At the r²SCAN+D3(BJ) level, a V_{C}× center in trigonal WNb2CN2 in P3m1 (24-atom cell, from the pure elements) shows a defect formation energy of 3.52 eV.

According to GGA-PBE, a V_{As}× center (next to 3 Ga and 1 In) in trigonal GaInPAs in P3m1 (32-atom cell, from the pure elements) has a defect formation energy of 2.72 eV.

According to vdW-DF-C09, the (100) surface of Ti2Cu in I4/mmm (4.3 Å film) has a work function of 3.22 eV.

At the GGA-PBE level, the (11-20) surface of rhombohedral AlGa2B2P5 in R3m (5.4 Å film) shows a mean distance to the nearest neighbour of 2.140 Å and a distance between the film's outermost nuclei of 4.467 Å.

According to GGA-PBEsol, the (110) surface of β-tin (4.1 Å film) has a mean distance to the nearest neighbour of 2.944 Å, a distance between the film's outermost nuclei of 1.950 Å and a shortest distance between two atoms of 2.944 Å.

According to LDA, the (11-20) surface of In2AlP2As in P3m1 (8.3 Å film) (remark: doubtful: it includes the strain energy of another functional's geometry) has a surface energy of 0.73 J/m².

At the r²SCAN level, a sheet of AlInTeSe (remark: doubtful) shows an ionization potential of 5.47 eV.

At the RPBE level, a V_{N}× center (site 5 of 8) in monoclinic GeSi2N4 in Pm (28-atom cell, from the pure elements) (remark: doubtful: it includes the strain energy of another functional's geometry) shows a defect formation energy of 4.01 eV.

At the AM05 level, the (0001) surface of CrSi2-type tantalum digermanide (4.5 Å film) (remark: doubtful: it includes the strain energy of another functional's geometry) shows a surface energy of 1.86 J/m².

As measured, NbC (Fm-3m) has a mean surface energy of 2.35 J/m². According to LDA, the (110) surface of cubic niobium carbide in F-43m (8.6 Å film) has a surface energy of 2.43 J/m².

At the GGA-PBE level, a Ga_{Si} center in wurtzite-derived zinc silicon nitride (12.5% Ga) shows a lattice constant a of 5.325 Å, a lattice constant b of 6.337 Å, a lattice constant c of 5.101 Å, a mean distance from the doped site to its 4 nearest neighbours of 1.928 Å and a change in volume per atom of 1.808 %.

According to GGA-PBEsol, the (010) surface of Pt4InSb in C2/m (5.9 Å film) has a density of states within about 0.2 eV of the Fermi level of 0.626 states/eV per atom.